2H-AlN, nitrogen–nitrogen complex (N(i)–N(i)), charge -1, spin 1/2, about C1 symmetry, nucleus: Al with 5 N at 1.93 to 2.04 Å, 2.04 Å from the atom with the most spin | PBEsol on HSE06 geometries (remark: the isotropic part lacks core polarization) | isotropic hyperfine parameter a for ²⁷Al 0.58 MHz | ²⁷Al dipolar hyperfine coupling b (A_∥ = a_iso + 2b) 3.53 MHz
alpha-Al2O3, beryllium-on-aluminum substitution (Be(Al)), charge +1, spin 1, about C1 symmetry, nucleus: Al with 6 O at 1.84 to 2.02 Å, 1.98 Å from the atom with the most spin | PBEsol on HSE06 geometries (remark: the isotropic part lacks core polarization) | isotropic hyperfine parameter a for ²⁷Al -10.9 MHz | ²⁷Al dipolar hyperfine coupling b (A_∥ = a_iso + 2b) -0.18 MHz
wurtzite GaN in P63mc, #186, beryllium–aluminum complex (Be(Ga)–Al(Ga)), charge 0, spin 1/2, about Cs symmetry, nucleus: Al with 4 N at 1.88 to 1.90 Å, part of the defect, 1.89 Å from the atom with the most spin | DD-PBE0 on HSE06 geometries (remark: the isotropic part lacks core polarization) | isotropic hyperfine parameter a for ²⁷Al -26.8 MHz | ²⁷Al dipolar hyperfine coupling b (A_∥ = a_iso + 2b) 1.11 MHz
baddeleyite-type HfO2, sulfur–aluminum complex (S(O)–Al(Hf)), charge 0, spin 1/2, on the O site with 3 Hf at a mean 2.08 Å, about C1 symmetry, nucleus: Al with 4 O at 1.76 to 2.09 Å and 1 S at 2.25 Å, part of the defect, 2.25 Å from the atom with the most spin | PBEsol on HSE06 geometries (remark: this charge is never the stable one; the isotropic part lacks core polarization) | isotropic hyperfine parameter a for ²⁷Al -8.36 MHz | ²⁷Al dipolar hyperfine coupling b (A_∥ = a_iso + 2b) 0.68 MHz
rutile GeO2 in P42/mnm, #136, vacancy–aluminum complex (v(O)–Al(Ge)), charge 0, spin 1/2, about C2v symmetry, nucleus: Al with 5 O at 1.77 to 1.86 Å, part of the defect, 3.72 Å from the atom with the most spin | DD-PBE0 on HSE06 geometries (remark: this charge is never the stable one; the isotropic part lacks core polarization) | isotropic hyperfine parameter a for ²⁷Al 3.16 MHz | ²⁷Al dipolar hyperfine coupling b (A_∥ = a_iso + 2b) 1.27 MHz
tetragonal rutile SnO2, aluminum–aluminum complex (Al(Sn)–Al(Sn)), charge -1, spin 1/2, about Cs symmetry, nucleus: Al with 6 O at 1.89 to 2.11 Å, part of the defect, 2.11 Å from the atom with the most spin | PBEsol on HSE06 geometries (remark: the isotropic part lacks core polarization) | isotropic hyperfine parameter a for ²⁷Al -14.1 MHz | ²⁷Al dipolar hyperfine coupling b (A_∥ = a_iso + 2b) 0.43 MHz
h-BN, aluminum–aluminum complex (Al(B)–Al(B)), at the measured lattice, charge +1, spin 1/2, about C2 symmetry, nucleus: Al with 4 N at 1.75 to 2.02 Å, part of the defect, 1.8 Å from the atom with the most spin, mean of 2 alike | PBEsol on HSE06 geometries (remark: the isotropic part lacks core polarization) | isotropic hyperfine parameter a for ²⁷Al -26.3 MHz | ²⁷Al dipolar hyperfine coupling b (A_∥ = a_iso + 2b) 2.48 MHz
HfZrO4 in Pc, Al on Zr's site next to Ta on Hf's site, polar orthorhombic phase, Hf and Zr in alternate (001) planes, charge -1, spin 1/2, about C1 symmetry, nucleus: Al with 5 O at 1.82 to 2.06 Å, part of the defect, 3.86 Å from the atom with the most spin | DD-PBE0 on HSE06 geometries (remark: the isotropic part lacks core polarization) | isotropic hyperfine parameter a for ²⁷Al 0.04 MHz | ²⁷Al dipolar hyperfine coupling b (A_∥ = a_iso + 2b) 0.31 MHz